| formula | space group | system | theory | remark | result |
|---|---|---|---|---|---|
| a-InGaZnO (In:Ga:Zn = 10:1:1) | - | O atom (neighbours Ga at 1.88 Å (which has 5 O), Zn at 1.93 Å (4 O), In at 2.13 Å (5 O); 1.88 Å from the defect) at an O vacancy (charge +2; the missing O was bonded to 2 In and 1 Zn; nearest metals Zn at 2.2 Å, In at 2.3 Å, In at 2.9 Å, Ga at 3.0 Å and In at 3.6 Å), smeared by 1 eV, energy axis anchored to the peak position measured for ZnO | LAK with a full core hole on r²SCAN geometries | such values missed their lab check; a learned potential made the glass | peak energy of the O K-edge absorption (5th of 5 peaks) 547.3 eV |
| Re/GaN(10-10) (single adatom, bare surface) | - | - | transition-state theory on HSE06//r²SCAN+rVV10 with r²SCAN+rVV10's prefactor | the same calculation in r2SCAN+rVV10 missed its lab check on barriers; the adatom is metastable, as it's lower once it enters or rearranges the surface; assumes that the spin changes freely along the path | rate per path of hopping in the easiest direction (25 °C) 140000 s⁻¹; rate per path of hopping in the easiest direction (100 °C) 5e+06 s⁻¹; rate per path of hopping in the easiest direction (250 °C) 2.9e+08 s⁻¹; rate per path of hopping in the easiest direction (400 °C) 2.8e+09 s⁻¹ |
| β-Si₃N₄(10-10) slab, initially unpassivated, carrying adsorbed hydrogen at an areal density of 3.0 atoms/nm² | - | A = 1.32 nm² per surface cell | rev-vdW-DF2//r²SCAN+rVV10 | a rebuilt layer, which a real surface needn't reach | shift of the vacuum level from the unmodified surface (against the potential deep in the slab) -0.72 eV |
| regular bond between Si and O near the interface of HfO₂/SiO₂/Si(110) | - | 1.0 Å into the amorphous SiO2 from interface 1, the upper (110) face of Si against SiO2, total charge 0, reaction: among the atoms of Si-O + H2, a step that breaks H-H and forms O-H and Si-H | r2SCAN | one path at one site in one model; a more direct path may be much lower; may include a change elsewhere in the stack; the reactants have a lower arrangement; only H's modes are counted, with one too many at the saddle; not checked against measurements | zero-point correction to the forward barrier (with hydrogen) 0.083 eV; zero-point correction to the forward barrier (with deuterium) 0.059 eV; zero-point correction to the reverse barrier (with hydrogen) -0.045 eV; zero-point correction to the reverse barrier (with deuterium) -0.032 eV; zero-point correction to the reaction energy (with hydrogen) 0.127 eV; zero-point correction to the reaction energy (with deuterium) 0.090 eV |
| the gas-phase silylation Co(acac)2 + SiH2Cl2 → Co(SiHCl2)(acac) + Hacac | - | Hacac: acetylacetone (enol), acac: acetylacetonate | transition-state theory with Eckart tunneling on PBE0-D3(BJ)//ωB97X-D3(BJ) | not checked against measurements | log10 of the rate constant in cm³ molecule⁻¹ s⁻¹ (100 °C, high-pressure limit) -32.4; log10 of the rate constant in cm³ molecule⁻¹ s⁻¹ (200 °C, high-pressure limit) -28.7; log10 of the rate constant in cm³ molecule⁻¹ s⁻¹ (300 °C, high-pressure limit) -26.2; log10 of the rate constant in cm³ molecule⁻¹ s⁻¹ (400 °C, high-pressure limit) -24.5 |
| 4H-SiC(0001) surface with one OH bonded to each topmost Si atom | - | surface O atom (bonded to Si, and to Si of the adsorbate; level with the adsorbate-free surface's top heavy atom) beside the adsorbed product of the step O-H* + SiH3(NiPr2) → O-SiH3* + HNiPr2, adsorbate coverage of 1.02 per nm² | r²SCAN+rVV10 | an idealized termination; the product may have lower forms | bond length O-Si 1.62 Å; bond length O-Si (to the adsorbate) 1.62 Å |
| SiH2I2 adsorbed on Ni-terminated δ-Ni2Si(100) (axes b < a < c) precovered with 2.9 CH2CHCH2 per nm² | - | 1.05 nm² cell | rev-vdW-DF2 | the layer rearranges into a higher form than its reference, and a lower one may exist; it may split as it lands | shortest bond from adsorbate Si to surface Ni 2.20 Å; shortest bond from adsorbate H to surface Ni 1.57 Å; shortest bond from adsorbate I to surface Ni 2.56 Å; longest I-Si bond length within the adsorbate 2.63 Å; longest Si-H bond length within the adsorbate 1.78 Å |
| bare W(110) | - | band of the W-C stretch of CH bonded to two C and W (mixed with the skeletal bend at CH bonded to two C and three W; bend of CH bonded to two C and W; the higher in wavenumber of 2 such; one mode per cell) at the reacting site after the step RuCp2 → Ru(C5H5)* + C5H5*, 1.1 nm² cell | rev-vdW-DF2 | not checked against measurements; the product may have lower forms | infrared intensity (per cell, field normal to the surface) 0.0 km/mol |
| As impurity at the Σ7 (21-30)[0001] symmetric tilt grain boundary in hexagonal close-packed Ru | - | solute coverage of one atom per 0.61 nm² | RPBE | the same calculation in r2SCAN missed its lab check | segregation energy from a substitutional site in bulk Ru (negative if bound) (most stable site) -1.53 eV |
| NiSi | Pnma | V migration by the interstitial mechanism, axes b < a < c | optB86b-vdW on r²SCAN geometries | not checked against measurements | migration barrier (along [010]) 2.50 eV; upper bound on the migration barrier (within the (001) plane) 2.58 eV; upper bound on the migration barrier (in all three dimensions) 2.64 eV; solution energy at the highest saddle (against bulk V) 4.24 eV; energy of the true interstitial above the lowest form, where it takes a host atom's site 1.73 eV; migration barrier as a true interstitial, never resting on a host atom's site 0.85 eV |
| amorphous gallium zinc oxide with an atomic Ga:Zn ratio of 2:1 | - | O atom (bonded to 2 Ga and 1 Zn at 1.83 to 1.96 Å) (the lower in coupling of 2 such), quenched structure 8, no defects | LAK on r²SCAN geometries | such values missed their lab check; a learned potential made the glass | quadrupole coupling C_Q of ¹⁷O -4.58 MHz |
| wurtzite aluminum nitride | - | Si-for-Al substitution adjacent to an Y-for-Al substitution, charge 0, spin 1/2, about C1 symmetry, nucleus: Al with 4 N at 1.87 to 1.90 Å, 3.13 Å from the atom with the most spin | HSE06 | - | quadrupole coupling eQVzz/h of ²⁷Al -2.42 MHz; field-gradient asymmetry η 0.69; net spin on the atom (in its Voronoi cell) 0.015 electrons; net s spin on the atom (in its PAW sphere) 0.004 electrons; net p spin on the atom (in its PAW sphere) 0.004 electrons; net d spin on the atom (in its PAW sphere) 0.002 electrons |
| α-quartz silica | - | B-for-Si substitution adjacent to an interstitial Li atom, lowest formation energy configuration for each q | DD-r²SCAN | the supercell may bias an open shell's anisotropy; not checked against measurements | slope of the formation energy with tensile biaxial strain in the (001) plane (charge +1, Fermi level at the valence band top) -5 meV/%; slope of the formation energy with tensile strain under uniaxial stress along [100] (charge +1, Fermi level at the valence band top, minimum over orientations) -38 meV/%; slope of the formation energy with tensile strain under uniaxial stress along [100] (charge +1, Fermi level at the valence band top, maximum over orientations) 30 meV/% |
| Cl-decorated O vacancy near the interface of amorphous ZrO₂ on amorphous Al₂O₃ | - | at a depth of 0.1 Å in amorphous Al₂O₃ from interface 1 | HSE06 | one site in one model; the glass itself may hold the carrier; this method missed its lab check | transition level above valence band of amorphous ZrO2 (+1/0) 4.54 eV; transition level above valence band of amorphous ZrO2 (0/-1) 4.97 eV |
| monoclinic HfO2 | P21/c | Ba on Hf's site next to N on O's site, in its lowest form at each charge | r2SCAN | not checked against measurements | lowest principal value of the elastic dipole (positive if it expands the crystal) (charge -1, Fermi level at the valence band top) 20.8 eV; middle principal value of the elastic dipole (positive if it expands the crystal) (charge -1, Fermi level at the valence band top) 24.1 eV; highest principal value of the elastic dipole (positive if it expands the crystal) (charge -1, Fermi level at the valence band top) 35.4 eV |
| Ag in place of one Ti atom in the top plane of the Ti(0001) surface | - | - | rev-vdW-DF2 | magnetic, but relaxed without spin | height of Ag above the clean surface's top atoms 0.19 Å; displacement of Ag from the lattice site 0.19 Å; distance from Ag to the nearest Ti 2.89 Å; Bader charge of Ag -1.18 e; largest displacement of a host atom 0.13 Å |
| H in place of one W atom 3.1 Å below the Si-terminated tetragonal WSi2(112) surface | - | H sits at the side of the vacancy, whose formation is included | BEEF-vdW on rescaled rev-vdW-DF2 geometries | the same calculation in rev-vdW-DF2 missed its lab check on pure metals | substitution energy (H taken from gaseous ½ H2, W returned to solid W) 3.10 eV; segregation energy (from the like site 5.1 Å deep, negative if this site is favored) -0.53 eV |
| NH₂/H-terminated Si(100)-(2×1) (one of each per dimer, all NH₂ on the same side of the dimer row) | - | surface N atom (bonded to H and Si, and to In of the adsorbate; level with the adsorbate-free surface's top heavy atom) beside the adsorbed product of the step N-H* + InMe3 → N-InMe2* + CH4, adsorbate coverage of 0.85 per nm² | r²SCAN+rVV10 | the product may have lower forms | bond length N-H 1.02 Å; bond length N-Si 1.71 Å; bond length N-In (to the adsorbate) 2.14 Å |
| gaseous Sc(NMe2)2(OH) | - | name: bis(dimethylamido)(hydroxo)scandium | binary-encounter-Bethe (BEB) theory on G0W0 levels//ωB97X-D3(BJ) | not checked against measurements | total electron-impact ionization cross section at 50 eV 22.7 Å²; total electron-impact ionization cross section at 70 eV 24.0 Å²; total electron-impact ionization cross section at 100 eV 23.4 Å²; total electron-impact ionization cross section at 200 eV 18.7 Å²; total electron-impact ionization cross section at 500 eV 11.0 Å²; total electron-impact ionization cross section at 1000 eV 6.70 Å² |
| Si–O bond cleavage in Si(OH)₃-OGe(OH)₃ (a cluster model of SiGe oxide) by aqueous H₂F₃⁻ | - | 3 additional explicit H₂O, etchant at 1 mol L⁻¹, associative reaction path | LC-ωPBE-D3(BJ)/SMD//B3LYP-D4 | this method missed its lab check; the change with temperature is unreliable | log10 of the Eyring rate per bond in s⁻¹ (80 °C, 1 mol/L of etchant) 4.1 |
| amorphous gallium zinc oxide with an atomic Ga:Zn ratio of 5:1 | - | Ga atom (bonded to 5 O at 1.85 to 2.07 Å) (the lower in coupling of 2 such), quenched structure 6, no defects | LAK on r²SCAN geometries | such values missed their lab check; a learned potential made the glass | quadrupole coupling C_Q of ⁷¹Ga -19.4 MHz |
| F-doped cubic SrTiO₃ (Pm-3m) with 4.17% of the O sites substituted (2.1×10²¹ cm⁻³) | - | periodic dopants in charge state q = 0, undoped lattice parameters from r2SCAN, w/o SOC | TASK on r²SCAN geometries | the same calculation in HSE06 missed its lab check; forms that distort the whole host were lower | computed change in the band gap (undoped host with as many electrons in jellium) 0.203 eV; optical effective mass (undoped host with as many electrons in jellium) 0.807 m_e; unscreened plasma energy (undoped host with as many electrons in jellium) 1.89 eV |
| Mo(acac)3 adsorbed on O-precovered Mo(110) (6.8 O/nm²) | - | 1.75 nm² cell, acac: acetylacetonate | RPBE//rev-vdW-DF2 | the same calculation in rev-vdW-DF2 missed its lab check on clean surfaces | adsorption energy (negative if bound) 0.24 eV; change in adsorption energy from the clean surface (positive if weaker) 2.23 eV |
| gas-phase abstraction Ir(acac)3 + OH → Ir(CH3C(O)CHC(CH2)O)(acac)2 + H2O | - | acac: acetylacetonate | ωB97X-D3(BJ) | - | activation entropy at 298 K and 1 bar (from separated reactants, doublet path) -139.1 J/(mol K); zero-point contribution to the activation enthalpy (from separated reactants, doublet path) -4.0 kJ/mol |
| amorphous indium gallium oxide with an atomic In:Ga ratio of 1:5 | - | O atom (bonded to 3 Ga at 1.82 to 1.97 Å), quenched structure 4, no defects | LAK on r²SCAN geometries | such values missed their lab check; a learned potential made the glass | quadrupole coupling C_Q of ¹⁷O 4.31 MHz |
| a-InGaZnO (In:Ga:Zn = 3:1:1) | - | Ga atom (neighbours O at 1.81, 1.83, 1.89 and 1.91 Å; nearest metal Ga at 2.63 Å; 2.86 Å from the defect) at an O vacancy (charge +2; the missing O was bonded to 2 In, 1 Ga and 1 Zn; nearest metals Zn at 2.3 Å, In at 2.5 Å, In at 2.7 Å, Ga at 2.9 Å and In at 3.1 Å) | LAK on r²SCAN geometries | such values missed their lab check; a learned potential made the glass; the sign means little, as η is near 1 | quadrupole coupling C_Q of ⁷¹Ga -25.0 MHz; field-gradient asymmetry η 0.94 |
| hexagonal hafnium diboride | P6/mmm, No. 191 | structure type AlB₂, tensile axis ∥ [2-1-10], other σij = 0 | RPBE | past the first instability in r2SCAN | true tensile stress (at 27.5% tensile strain) 57.2 GPa; true tensile stress (at 30% tensile strain) 56.4 GPa; true tensile stress (at 32.5% tensile strain) 54.9 GPa |
| a-InGaZnO (In:Ga:Zn = 5:1:6) | - | O atom (bonded to 3 In and 1 Ga; 3.58 Å from the defect) at an O vacancy holding two H (charge 0; as two H on metals; the missing O was bonded to 1 In and 2 Zn; nearest metals Zn at 1.9 Å, In at 2.1 Å, Zn at 2.1 Å, Zn at 2.8 Å and Zn at 3.0 Å) | r2SCAN | such values missed their lab check; a learned potential made the glass; includes a lasting rearrangement of the glass | quadrupole coupling C_Q of ¹⁷O -1.78 MHz; field-gradient asymmetry η 0.61 |
| rhombohedral indium gallium zinc oxide | R3m, No. 160 | As-for-O substitution, 1 × 10²⁰ cm⁻³ defects of charge -1 on oxygen sites surrounded by 1 Ga and 3 Zn, ordered structural model, phonon scattering by carriers ignored, mean over crystal directions | PBEsol (partly with r²SCAN force constants) + T-matrix and Boltzmann transport | the same calculation in r2SCAN missed its lab check on dopants that give free carriers; the change in the bonds probably reaches beyond the atoms calculated; the real, disordered material conducts heat much less well | lattice thermal conductivity at 300 K (with only the defect's mass change) 21.2 W/(m K) |
| MoF₆ on anatase TiO₂(101) with a fluorinated surface of 5.2 terminal F and 5.2 bridging F per nm² | - | not dissociated, surface concentration 0.86E14 cm-2 | RPBE-D3//r²SCAN+rVV10 | not checked against measurements | adsorption energy (negative if bound) -0.29 eV |
| a shorted capacitor of tetragonal (P42/nmc) Hf0.5Zr0.5O2 (100) between Rh(110) electrodes | - | 8 cation planes thick, ordered alloy, clamped to the polar phase's lattice, pseudocubic indices, fourfold axis in the plane along the polar phase's long axis, fcc Rh strained to fit the film, abrupt single-domain model, planes counted from an interface, mean of both sides | r²SCAN+rVV10 | not checked against measurements; the film didn't stay uniform, so its phase and any polarization are only the starting ones | mean cation Bader charge in cation plane 1 2.53 e; mean cation Bader charge in cation plane 2 2.67 e; mean cation Bader charge in cation plane 3 2.67 e; mean cation Bader charge in cation plane 4 2.67 e |
| a-InGaZnO (In:Ga:Zn = 1:1:2) | - | O atom (neighbours In at 2.04 Å (which has 5 O), In at 2.12 Å (6 O), In at 2.23 Å (6 O), Zn at 2.25 Å (5 O); 3.05 Å from the defect) at an O vacancy (charge +2; the missing O was bonded to 2 In, 1 Ga and 1 Zn; nearest metals In at 2.3 Å, Zn at 2.5 Å, Ga at 2.8 Å, In at 2.8 Å and Ga at 3.0 Å), smeared by 1 eV, energy axis anchored to the peak position measured for ZnO | LAK with a full core hole on r²SCAN geometries | such values missed their lab check; a learned potential made the glass | onset of the O K-edge absorption (where the cross-section reaches 0.25 Mb) 531.17 eV; centroid of the O K-edge absorption (over 528 to 548 eV) 538.20 eV; peak energy of the O K-edge absorption (1st of 3 peaks) 534.1 eV; peak energy of the O K-edge absorption (2nd of 3 peaks) 537.9 eV; peak energy of the O K-edge absorption (3rd of 3 peaks) 541.1 eV |